Relaxed structures from a DFT study of these cases:
- a Si vacancy with added 3 H near the interface of Si3N4 on Si(001)
- a Si vacancy near the interface of Si3N4 on Si(001)

They can include metastable forms and reference structures, such as a clean host or a free molecule. Learned potentials proposed many of the starting structures, and made any amorphous part.

A periodic cell (H21N72Si162, charge -1), relaxed in r2SCAN:
255
Lattice="11.5491 0 0 0 11.5491 0 0.5542 0.4135 28.1478" pbc="T T T"
N 6.863 3.534 0.028
Si 6.561 8.952 0.04
N 11.4 5.03 0.1
N 6.556 10.639 0.121
H 0.114 5.99 0.288
N 4.038 3.93 0.47
N 4.156 0.224 0.575
Si 9.713 0.46 0.796
Si 9.918 4.564 0.982
Si 9.717 8.473 0.968
Si 2.48 3.455 1.148
Si 5.643 3.797 1.215
Si 2.547 11.516 1.235
Si 2.817 7.72 1.323
Si 5.646 11.413 1.412
Si 5.212 7.832 1.542
Si 9.966 2.369 2.217
Si 2.127 5.66 2.344
Si 9.769 6.394 2.378
Si 5.886 5.807 2.508
Si 9.633 10.206 2.483
Si 5.994 1.914 2.576
Si 2.165 9.632 2.571
Si 2.266 1.799 2.704
Si 5.717 9.675 2.927
Si 8.036 2.157 3.725
Si 0.186 6.052 3.701
Si 0.201 2.142 3.786
Si 7.874 6.047 3.772
Si 0.102 9.878 3.764
Si 3.967 5.767 3.888
Si 7.826 9.843 3.951
Si 4.145 1.923 4.053
Si 3.84 9.729 4.216
Si 0.186 4.101 5.107
Si 7.93 4.073 5.116
Si 0.172 7.922 5.14
Si 0.168 0.217 5.191
Si 7.895 0.263 5.225
Si 7.854 7.882 5.242
Si 4.047 3.92 5.298
Si 3.95 7.696 5.317
Si 4.005 0.115 5.491
Si 9.832 4.047 6.512
Si 9.814 7.853 6.55
Si 9.813 0.169 6.596
Si 2.064 4.022 6.563
Si 6.019 4.021 6.558
Si 2.024 7.84 6.615
Si 5.93 7.833 6.598
Si 2.015 0.194 6.688
Si 6.012 0.177 6.681
Si 9.819 2.138 7.913
Si 9.823 5.938 7.924
Si 9.812 9.761 7.95
Si 2.041 2.143 7.987
Si 5.979 2.136 7.977
Si 2.056 5.923 7.959
Si 5.966 5.923 7.953
Si 5.974 9.749 7.975
Si 2.069 9.76 7.978
Si 4.012 2.141 9.296
Si 7.915 2.132 9.308
Si 4.009 5.945 9.287
Si 7.895 5.934 9.286
Si 11.714 5.919 9.336
Si 7.89 9.732 9.335
Si 4.022 9.767 9.309
Si 11.69 2.135 9.352
Si 11.719 9.737 9.356
Si 4.02 0.174 10.603
Si 7.904 0.172 10.607
Si 11.72 0.163 10.638
Si 11.719 4.047 10.741
Si 4.001 4.056 10.681
Si 7.895 4.056 10.687
Si 4.014 7.836 10.7
Si 7.886 7.799 10.712
Si 11.726 7.804 10.745
Si 5.96 0.206 11.923
Si 2.11 0.191 11.972
Si 5.938 4.073 12.015
Si 9.805 11.661 11.984
Si 9.793 4.048 12.079
Si 2.112 4.052 12.099
Si 2.114 7.825 12.123
Si 5.941 7.801 12.07
Si 9.791 7.777 12.1
Si 5.917 2.128 13.295
Si 9.842 2.053 13.283
Si 2.056 9.842 13.347
Si 6.015 9.829 13.251
Si 2.137 2.084 13.377
Si 9.823 9.738 13.365
Si 5.902 5.892 13.536
Si 2.137 5.913 13.587
Si 9.792 5.9 13.562
Si 7.877 2 14.531
Si 4.08 9.945 14.519
Si 11.735 1.956 14.652
Si 7.883 9.725 14.681
Si 4.061 2.189 14.758
Si 11.701 9.843 14.762
Si 7.818 5.828 14.917
Si 11.739 5.908 14.947
Si 4.046 5.893 15.076
Si 7.887 11.706 15.94
Si 4.147 8.162 15.953
Si 4.178 11.772 15.991
Si 7.873 3.723 16.08
Si 11.702 3.8 16.076
Si 7.788 7.849 16.151
Si 11.837 7.945 16.195
Si 11.773 11.737 16.155
Si 3.995 3.809 16.55
H 2.864 0.28 16.676
H 9.641 9.778 17.117
Si 9.732 0.673 17.257
Si 9.802 3.144 17.288
Si 9.763 8.29 17.308
Si 2.362 8.517 17.363
Si 6.074 11.67 17.381
Si 5.916 8.496 17.463
Si 6.164 3.204 17.637
H 1.736 10.713 17.565
Si 1.787 3.456 17.736
H 2.067 1.156 18.082
N 2.123 10.022 18.234
N 6.094 10.099 18.179
N 6.272 1.533 18.456
N 1.663 1.917 18.619
N 2.759 7.34 18.569
N 5.65 7.337 18.738
H 6.372 6.623 18.795
N 9.793 4.009 18.881
N 6.634 4.322 18.947
H 6.839 10.059 18.886
N 1.287 4.646 18.955
H 11.575 7.228 18.956
Si 4.177 6.794 19.415
Si 9.95 11.192 19.399
N 3.998 5.066 19.466
N 11.141 9.917 19.468
Si 1.356 7.32 19.583
Si 9.836 8.742 19.612
Si 8.215 4.069 19.669
Si 11.31 4.296 19.771
Si 1.274 10.13 19.753
Si 0.801 1.433 20.072
N 8.76 10.107 20.127
N 10.694 0.91 20.237
Si 6.415 1.675 20.213
Si 5.357 4.277 20.194
Si 2.439 4.897 20.298
H 10.064 1.691 20.385
N 7.815 2.624 20.624
N 1.661 8.739 20.573
N 5.097 2.683 20.7
N 0.502 2.993 20.69
N 1.627 11.55 20.751
N 1.744 6.342 20.884
H 4.009 10.23 20.873
N 9.295 7.784 20.987
H 6.137 8.658 21.045
N 8.372 5.062 21.083
N 4.172 7.157 21.195
N 10.927 5.11 21.287
N 5.997 0.557 21.515
Si 2.602 7.733 21.548
H 6.511 5.766 21.604
Si 8.357 9.238 21.59
N 5.778 5.072 21.679
Si 9.569 6.173 21.677
N 6.63 9.221 21.738
N 3.085 4.367 21.837
N 3.992 10.388 21.883
Si 8.283 3.604 21.995
Si 11.236 3.535 22.065
Si 4.879 1.788 22.156
Si 4.285 5.689 22.219
Si 2.65 11.469 22.201
Si 5.704 10.57 22.29
N 3.163 1.57 22.376
N 9.776 2.807 22.39
H 11.603 8.741 22.45
Si 2.495 3.102 22.849
H 11.019 11.591 22.796
N 11.315 7.986 23.062
N 2.429 8.075 23.137
N 0.809 3.054 23.233
N 8.967 9.555 23.231
N 9.271 6.438 23.416
N 7.978 3.822 23.715
N 5.436 2.034 23.817
Si 9.818 8.099 23.823
N 2.092 10.838 23.794
N 10.891 11.541 23.807
N 8.22 0.954 23.858
Si 9.096 2.429 23.904
N 4.216 5.941 23.926
Si 1.11 7.435 23.939
N 6.054 10.823 24.004
N 1.351 5.792 24.11
H 4.438 7.928 24.246
Si 9.229 11.091 24.174
Si 2.672 9.254 24.323
Si 6.586 0.884 24.44
N 3.074 3.524 24.39
H 0.588 5.282 24.543
Si 8.385 5.341 24.477
N 4.305 8.824 24.705
Si 11.973 2.743 24.849
Si 2.821 5.2 24.752
Si 0.8 11.541 24.765
N 7.034 6.307 24.893
Si 5.49 5.638 25.025
N 10.264 2.516 25.08
Si 4.464 2.795 25.071
N 1.411 8.436 25.338
Si 5.562 9.773 25.288
N 1.29 1.485 25.535
N 10.098 8.4 25.553
N 5.239 4.135 25.799
N 11.939 4.08 25.918
N 8.811 10.842 25.853
N 9.113 4.902 26.01
N 11.886 10.717 26.141
N 6.577 1.01 26.188
N 3.925 1.729 26.317
Si 10.295 3.731 26.253
N 6.984 8.842 26.285
Si 11.664 9.039 26.259
Si 6.763 7.078 26.449
Si 8.822 9.229 26.351
N 2.811 5.335 26.496
N 4.753 10.58 26.526
N 5.189 6.517 26.581
Si 2.305 1.715 26.938
Si 5.038 0.634 27.001
H 4.038 10.038 26.993
Si 8.002 11.94 27.028
Si 4.439 5.059 27.077
Si 1.414 4.573 27.167
H 10.23 3.264 27.635
Si 8.583 5.091 27.681
N 7.786 6.588 27.696
Si 11.997 11.078 27.819
N 9.032 1.329 27.903
N 2.056 3.177 27.942
H 2.988 8.316 28.04
N 11.604 9.252 28.027
N 2.038 11.88 27.992
H 7.758 2.98 28.118
H 8.384 7.318 28.074
N 8.844 9.005 28.063

A periodic cell (H21N72Si162, charge -1), relaxed in r2SCAN:
255
Lattice="11.5491 0 0 0 11.5491 0 0.5542 0.4135 28.1478" pbc="T T T"
N 6.868 3.534 0.03
Si 6.566 8.951 0.035
N 11.406 5.027 0.103
N 6.563 10.639 0.123
H 0.113 5.991 0.281
N 4.042 3.927 0.472
N 4.161 0.225 0.575
Si 9.718 0.46 0.794
Si 9.922 4.563 0.982
Si 9.721 8.474 0.967
Si 2.484 3.453 1.148
Si 5.646 3.796 1.215
Si 2.553 11.515 1.235
Si 2.82 7.719 1.322
Si 5.651 11.413 1.411
Si 5.217 7.833 1.54
Si 9.969 2.369 2.216
Si 2.13 5.659 2.342
Si 9.773 6.394 2.378
Si 5.889 5.807 2.506
Si 9.636 10.207 2.483
Si 5.998 1.913 2.576
Si 2.168 9.631 2.57
Si 2.27 1.798 2.705
Si 5.72 9.675 2.926
Si 8.04 2.156 3.724
Si 0.189 6.052 3.7
Si 0.204 2.142 3.786
Si 7.877 6.047 3.771
Si 0.105 9.878 3.763
Si 3.97 5.767 3.886
Si 7.829 9.843 3.95
Si 4.149 1.923 4.052
Si 3.843 9.729 4.215
Si 0.189 4.101 5.106
Si 7.933 4.073 5.114
Si 0.174 7.922 5.14
Si 0.17 0.217 5.192
Si 7.897 0.263 5.225
Si 7.857 7.882 5.241
Si 4.05 3.92 5.296
Si 3.952 7.696 5.315
Si 4.008 0.115 5.49
Si 9.835 4.048 6.51
Si 9.816 7.853 6.549
Si 9.815 0.17 6.597
Si 2.068 4.022 6.561
Si 6.022 4.022 6.556
Si 2.027 7.841 6.613
Si 5.933 7.833 6.596
Si 2.017 0.194 6.687
Si 6.014 0.177 6.681
Si 9.819 2.14 7.912
Si 5.969 5.924 7.95
Si 9.825 5.938 7.925
Si 9.812 9.76 7.949
Si 2.044 2.144 7.986
Si 5.979 2.137 7.975
Si 2.062 5.923 7.956
Si 5.974 9.749 7.972
Si 2.072 9.761 7.976
Si 4.014 2.143 9.296
Si 7.914 2.136 9.306
Si 11.692 2.138 9.349
Si 4.014 5.947 9.284
Si 7.896 5.935 9.287
Si 11.72 5.92 9.333
Si 7.889 9.731 9.334
Si 4.024 9.766 9.308
Si 11.721 9.736 9.353
Si 4.023 0.175 10.601
Si 7.897 0.174 10.6
Si 11.722 0.164 10.631
Si 11.725 4.049 10.739
Si 4.005 4.06 10.68
Si 7.885 4.057 10.69
Si 4.021 7.836 10.699
Si 7.884 7.798 10.713
Si 11.735 7.804 10.742
Si 5.96 0.207 11.926
Si 2.11 0.188 11.966
Si 5.931 4.074 12.03
Si 9.801 11.661 11.97
Si 2.12 4.065 12.099
Si 9.792 4.066 12.067
Si 2.124 7.819 12.123
Si 5.943 7.799 12.077
Si 9.797 7.768 12.09
Si 9.804 2.065 13.25
Si 5.896 2.123 13.307
Si 9.808 9.734 13.345
Si 2.082 9.84 13.341
Si 6.017 9.829 13.252
Si 2.151 2.088 13.36
Si 2.14 5.917 13.602
Si 5.891 5.895 13.551
Si 9.798 5.904 13.572
Si 7.865 2.012 14.533
Si 4.095 9.936 14.534
Si 11.717 2.039 14.581
Si 7.886 9.718 14.684
Si 11.704 9.745 14.718
Si 4.044 2.181 14.787
Si 7.817 5.837 14.916
Si 11.743 5.929 14.965
Si 4.038 5.909 15.106
Si 7.918 11.71 15.927
Si 4.124 8.177 15.991
Si 11.567 11.725 15.962
Si 4.206 11.76 16.01
Si 7.87 3.736 16.081
Si 11.709 3.812 16.087
Si 7.792 7.848 16.163
Si 0.324 7.947 16.252
Si 3.992 3.807 16.571
H 1.253 11.719 16.747
H 3.025 11.686 16.888
H 9.632 9.776 17.112
Si 9.712 0.695 17.312
Si 9.801 3.166 17.294
Si 9.772 8.291 17.309
Si 2.393 8.668 17.446
Si 6.115 11.674 17.375
Si 5.919 8.503 17.468
Si 6.169 3.208 17.645
Si 1.792 3.414 17.751
H 2.095 1.085 18.161
N 6.139 10.107 18.168
N 2.164 10.101 18.262
N 6.297 1.536 18.453
N 1.632 1.871 18.611
N 2.768 7.357 18.564
N 5.654 7.358 18.752
N 9.797 4.015 18.884
N 6.641 4.324 18.95
H 6.396 6.672 18.854
H 6.88 10.06 18.879
N 1.296 4.615 18.953
H 11.582 7.224 18.958
Si 4.173 6.809 19.416
Si 9.971 11.171 19.435
N 4.007 5.074 19.46
N 11.154 9.909 19.471
Si 1.367 7.359 19.578
Si 9.858 8.735 19.615
Si 8.219 4.073 19.676
Si 1.324 10.141 19.703
Si 11.32 4.29 19.778
Si 0.796 1.415 20.092
N 8.764 10.098 20.125
Si 6.423 1.677 20.216
Si 5.359 4.284 20.195
N 10.684 0.901 20.265
Si 2.447 4.909 20.287
H 10.05 1.677 20.423
N 7.822 2.627 20.628
N 1.621 8.751 20.612
N 5.102 2.685 20.696
N 0.493 2.981 20.693
N 1.621 11.554 20.772
N 1.744 6.347 20.864
H 3.998 10.222 20.876
N 9.304 7.781 20.991
H 6.14 8.663 21.038
N 8.377 5.064 21.089
N 4.168 7.162 21.2
N 10.933 5.107 21.291
N 6.002 0.559 21.514
Si 2.592 7.739 21.548
H 6.511 5.772 21.607
Si 8.36 9.232 21.59
N 5.778 5.076 21.68
Si 9.578 6.172 21.683
N 6.633 9.221 21.735
N 3.084 4.373 21.831
N 3.994 10.391 21.885
Si 8.286 3.607 22.002
Si 11.239 3.531 22.069
Si 4.881 1.788 22.154
Si 4.284 5.697 22.218
Si 2.647 11.469 22.201
Si 5.704 10.569 22.286
N 3.169 1.572 22.381
N 9.777 2.809 22.397
H 11.614 8.691 22.4
Si 2.5 3.105 22.845
H 11.033 11.57 22.798
N 11.324 7.985 23.068
N 2.439 8.064 23.145
N 0.813 3.054 23.235
N 8.97 9.555 23.231
N 9.275 6.438 23.42
N 7.98 3.822 23.721
N 5.442 2.034 23.816
Si 9.826 8.101 23.821
N 2.1 10.836 23.802
N 10.896 11.539 23.809
N 8.224 0.953 23.86
Si 9.098 2.429 23.91
N 4.221 5.94 23.928
Si 1.116 7.434 23.944
N 6.058 10.822 24.003
N 1.355 5.79 24.114
H 4.443 7.927 24.249
Si 9.235 11.09 24.172
Si 2.677 9.251 24.323
Si 6.589 0.883 24.438
N 3.079 3.525 24.388
H 0.59 5.278 24.541
Si 8.389 5.342 24.479
N 4.311 8.822 24.711
Si 2.826 5.2 24.752
Si 0.806 11.537 24.766
Si 11.977 2.74 24.851
N 7.038 6.307 24.897
Si 5.495 5.637 25.026
N 10.268 2.514 25.085
Si 4.469 2.795 25.068
N 1.417 8.434 25.344
Si 5.566 9.774 25.287
N 1.293 1.483 25.538
N 10.104 8.399 25.554
N 5.243 4.134 25.8
N 11.944 4.077 25.92
N 8.816 10.841 25.854
N 9.118 4.902 26.014
N 11.889 10.717 26.144
N 6.581 1.009 26.188
N 3.929 1.729 26.317
Si 10.3 3.731 26.255
N 6.99 8.842 26.288
Si 11.669 9.038 26.26
Si 8.828 9.228 26.35
N 2.816 5.332 26.498
Si 6.766 7.077 26.451
N 4.761 10.579 26.53
N 5.194 6.515 26.585
Si 2.31 1.714 26.937
Si 5.043 0.635 27
H 4.037 10.041 26.987
Si 8.007 11.939 27.027
Si 4.444 5.056 27.077
Si 1.419 4.571 27.168
H 10.236 3.269 27.639
Si 8.587 5.092 27.682
N 7.789 6.588 27.7
Si 12.002 11.077 27.82
N 9.036 1.329 27.903
N 2.059 3.175 27.945
H 2.991 8.314 28.04
N 11.609 9.251 28.03
N 2.043 11.879 27.994
H 7.762 2.98 28.118
H 8.389 7.318 28.075
N 8.85 9.004 28.063

A periodic cell (H21N72Si162, charge -1), relaxed in r2SCAN:
255
Lattice="11.5491 0 0 0 11.5491 0 0.5542 0.4135 28.1478" pbc="T T T"
N 6.87 3.534 0.032
Si 6.565 8.951 0.036
N 11.407 5.03 0.108
N 6.563 10.638 0.124
H 0.116 5.994 0.287
N 4.043 3.929 0.471
N 4.162 0.223 0.576
Si 9.719 0.461 0.794
Si 9.921 4.567 0.983
Si 9.721 8.474 0.967
Si 2.486 3.454 1.149
Si 5.647 3.797 1.215
Si 2.553 11.514 1.236
Si 2.821 7.719 1.323
Si 5.652 11.412 1.411
Si 5.217 7.833 1.542
Si 9.97 2.371 2.215
Si 2.131 5.659 2.343
Si 9.774 6.397 2.38
Si 5.889 5.808 2.507
Si 9.637 10.208 2.482
Si 5.998 1.914 2.576
Si 2.169 9.631 2.572
Si 2.271 1.798 2.706
Si 5.721 9.675 2.927
Si 8.041 2.158 3.723
Si 0.191 6.053 3.7
Si 0.205 2.144 3.785
Si 7.877 6.049 3.771
Si 0.106 9.879 3.763
Si 3.971 5.768 3.887
Si 7.831 9.845 3.949
Si 4.151 1.924 4.053
Si 3.845 9.73 4.216
Si 0.189 4.103 5.106
Si 7.934 4.074 5.113
Si 0.176 7.924 5.139
Si 0.171 0.218 5.19
Si 7.899 0.265 5.223
Si 7.858 7.884 5.24
Si 4.051 3.921 5.297
Si 3.954 7.697 5.315
Si 4.009 0.116 5.49
Si 9.835 4.05 6.511
Si 9.818 7.855 6.547
Si 9.816 0.172 6.595
Si 2.069 4.024 6.561
Si 6.024 4.024 6.555
Si 2.028 7.843 6.612
Si 5.934 7.835 6.595
Si 2.018 0.196 6.686
Si 6.016 0.179 6.68
Si 9.82 2.141 7.911
Si 5.971 5.925 7.948
Si 9.827 5.942 7.923
Si 9.814 9.762 7.947
Si 2.045 2.145 7.985
Si 5.982 2.139 7.975
Si 2.063 5.925 7.955
Si 2.074 9.762 7.975
Si 5.976 9.751 7.97
Si 4.015 2.146 9.294
Si 7.916 2.138 9.307
Si 11.693 2.14 9.348
Si 4.016 5.95 9.282
Si 7.898 5.941 9.285
Si 11.721 5.922 9.332
Si 7.891 9.733 9.33
Si 4.026 9.769 9.306
Si 11.722 9.738 9.351
Si 4.025 0.177 10.598
Si 7.899 0.173 10.598
Si 11.722 0.166 10.629
Si 4.009 4.062 10.677
Si 7.895 4.064 10.685
Si 11.727 4.051 10.738
Si 4.023 7.839 10.696
Si 7.88 7.804 10.713
Si 11.735 7.806 10.741
Si 5.961 0.211 11.924
Si 2.111 0.196 11.961
Si 5.941 4.083 12.017
Si 9.802 11.663 11.968
Si 2.123 4.065 12.096
Si 9.798 4.066 12.071
Si 2.125 7.818 12.119
Si 5.939 7.807 12.081
Si 9.793 7.768 12.086
Si 5.915 2.135 13.291
Si 9.812 2.063 13.254
Si 9.797 9.732 13.339
Si 2.074 9.843 13.33
Si 6.004 9.84 13.262
Si 2.161 2.09 13.361
Si 5.895 5.896 13.546
Si 2.148 5.917 13.598
Si 9.8 5.908 13.572
Si 7.871 2.015 14.535
Si 4.072 9.955 14.544
Si 11.726 2.047 14.583
Si 7.879 9.723 14.686
Si 11.697 9.756 14.706
Si 4.071 2.214 14.764
Si 7.819 5.829 14.915
Si 11.752 5.914 14.96
Si 4.046 5.877 15.104
Si 7.915 11.711 15.932
Si 4.217 0.252 15.994
Si 4.147 8.16 15.96
Si 11.558 11.727 15.958
Si 7.873 3.733 16.089
Si 11.725 3.812 16.095
Si 7.788 7.844 16.155
Si 11.849 7.947 16.231
Si 3.963 3.784 16.597
H 3.012 0.422 16.831
H 1.232 11.774 16.755
H 9.629 9.781 17.106
Si 9.712 0.709 17.311
Si 9.811 3.171 17.292
Si 9.761 8.297 17.309
Si 2.39 8.551 17.395
Si 6.111 11.677 17.382
Si 5.916 8.497 17.467
Si 6.163 3.207 17.642
Si 1.739 3.296 17.795
H 2.379 10.899 17.825
N 6.116 10.103 18.169
N 2.261 10.025 18.324
N 6.301 1.532 18.458
N 1.491 1.807 18.526
N 2.738 7.323 18.564
N 5.636 7.342 18.738
H 6.362 6.634 18.812
N 9.802 4.005 18.887
N 1.292 4.621 18.95
H 6.847 10.056 18.89
N 6.642 4.322 18.95
H 11.549 7.188 18.959
Si 4.162 6.789 19.416
N 11.169 9.916 19.418
Si 9.979 11.19 19.433
N 4.004 5.061 19.464
Si 1.334 7.287 19.581
Si 9.862 8.74 19.61
Si 8.223 4.067 19.675
Si 11.331 4.265 19.786
Si 1.301 10.142 19.773
Si 0.804 1.431 20.011
N 8.787 10.1 20.127
Si 6.425 1.676 20.22
Si 5.362 4.278 20.196
N 10.694 0.881 20.304
Si 2.438 4.873 20.287
H 10.064 1.645 20.52
N 7.821 2.625 20.632
N 1.607 8.709 20.574
N 5.104 2.682 20.7
N 0.503 2.972 20.72
N 1.629 11.545 20.772
N 1.744 6.318 20.88
H 4.008 10.229 20.876
N 9.315 7.781 20.984
H 6.143 8.652 21.046
N 8.376 5.063 21.088
N 4.161 7.157 21.192
N 10.931 5.099 21.296
N 6.003 0.556 21.517
Si 2.583 7.721 21.541
H 6.51 5.771 21.608
Si 8.369 9.232 21.588
N 5.777 5.076 21.68
Si 9.582 6.166 21.679
N 6.641 9.223 21.728
N 3.09 4.359 21.835
N 3.997 10.386 21.887
Si 8.287 3.606 22.003
Si 11.241 3.526 22.08
Si 4.881 1.786 22.157
Si 4.279 5.686 22.216
Si 2.65 11.47 22.201
Si 5.707 10.567 22.287
N 3.17 1.568 22.386
N 9.775 2.805 22.404
H 11.607 8.717 22.432
Si 2.494 3.097 22.85
H 11.025 11.608 22.798
N 11.319 7.981 23.067
N 2.427 8.074 23.132
N 8.973 9.554 23.231
N 0.811 3.056 23.253
N 9.271 6.438 23.417
N 7.977 3.824 23.723
N 5.443 2.032 23.819
Si 9.822 8.097 23.824
N 2.101 10.838 23.803
N 10.897 11.544 23.81
N 8.223 0.951 23.863
Si 9.094 2.43 23.915
N 4.217 5.941 23.926
Si 1.114 7.432 23.942
N 6.059 10.819 24.004
N 1.356 5.789 24.114
H 4.439 7.924 24.246
Si 9.237 11.091 24.173
Si 2.675 9.253 24.318
Si 6.589 0.88 24.44
N 3.08 3.522 24.391
H 0.588 5.276 24.533
Si 8.386 5.344 24.478
N 4.307 8.82 24.706
Si 2.824 5.196 24.753
Si 0.807 11.539 24.766
Si 11.971 2.739 24.863
N 7.035 6.31 24.896
Si 5.491 5.639 25.024
N 10.261 2.514 25.094
Si 4.469 2.794 25.07
N 1.417 8.433 25.34
Si 5.562 9.771 25.287
N 1.29 1.483 25.546
N 10.102 8.397 25.555
N 5.243 4.136 25.8
N 11.938 4.078 25.929
N 8.818 10.84 25.855
N 9.115 4.909 26.014
N 11.89 10.714 26.142
N 6.581 1.006 26.189
N 3.929 1.729 26.32
Si 10.294 3.735 26.259
N 6.988 8.842 26.289
Si 11.669 9.036 26.259
Si 8.827 9.227 26.352
N 2.815 5.331 26.499
Si 6.763 7.078 26.451
N 4.758 10.577 26.529
N 5.19 6.517 26.583
Si 2.31 1.715 26.941
Si 5.042 0.633 27.001
H 4.031 10.041 26.984
Si 8.007 11.938 27.027
Si 4.443 5.057 27.076
Si 1.418 4.573 27.172
H 10.222 3.272 27.643
Si 8.585 5.095 27.683
N 7.783 6.589 27.702
Si 12.003 11.076 27.818
N 9.035 1.328 27.904
N 2.06 3.176 27.949
H 2.991 8.316 28.042
N 11.609 9.25 28.029
N 2.043 11.878 27.996
H 7.766 2.98 28.121
H 8.384 7.319 28.075
N 8.848 9.003 28.064
